Computed values

## SrCoRh2O6 (P312)
r²SCAN+U results
remark: the magnetic order is undecided
net moment: 0.00 μB per atom

## Li₅Mn₂O₂F₈ (P1, No. 1)
r²SCAN+U results
energy of formation: -2.75 eV per atom

## ZrMoPd₆ (P4/mmm, No. 123)
r2SCAN meta-GGA results
net moment: 0.00 μB per atom

## Cu₃BS₃ (Cc, No. 9)
r2SCAN meta-GGA results
density: 4.59 g/cm³
energy above competing phases: 103 meV/atom
cohesive energy: 4.06 eV/atom

## MgVO₃ (Pnma, No. 62)
r2SCAN meta-GGA results
density: 3.60 g/cm³
energy above competing phases: 23 meV/atom
cohesive energy: 5.77 eV/atom

## CaPt(CN)2 (Cmcm)
DFT (PBEsol) results
energy of formation: -0.34 eV per atom

## NaEuTi₂O₆ (Pmc2₁, No. 26)
r2SCAN meta-GGA results
net moment: 0.60 μB per atom

## CoMnSe₂ (I-42d, No. 122)
r²SCAN+rVV10 results
volume: 22.6 Å³ per atom

## LaOsPtP₂ (P4/nmm, No. 129)
r2SCAN meta-GGA results
density: 11.18 g/cm³
energy above competing phases: 108 meV/atom
cohesive energy: 5.91 eV/atom
states at Fermi level: 0.57 per eV per atom

## ScZrF₆ (Fm-3m, No. 225)
DFT (PBE) results
energy of formation: -3.66 eV per atom

## CrV₃Se₃S (P1, No. 1)
HSE06 hybrid DFT results
calculated least direct gap: 1.95 eV

## FeCrS₃ (R3c, No. 161)
r2SCAN meta-GGA results
largest atomic moment: 3.52 μB
magnetisation: 0.00 T
lead of parallel spins over the best other order: -132 meV per magnetic atom

## Li5Fe4O9 (C2/m)
r²SCAN+U results
net moment: 0.06 μB per atom

## CaCoF₆ (Fm-3m, No. 225)
r²SCAN+U results
volume: 16.2 Å³ per atom

## CsTa(PO4)2 (C2/m)
r2SCAN meta-GGA results
volume: 16.9 Å³ per atom

## CoAs₂O₆ (P-31m, No. 162)
r²SCAN+U results
density: 5.66 g/cm³
energy above competing phases: -62 meV/atom